[PET-OMat-S (machine-learned potential)] NbRuRhGa (space group P4mm): shear modulus (Hill average) = 55.75 GPa, Young's modulus (Hill average) = 153.2 GPa, elastic constant C11 = 260.4 GPa, elastic constant C12 = 161.2 GPa, elastic constant C13 = 189.4 GPa, elastic constant C33 = 228.7 GPa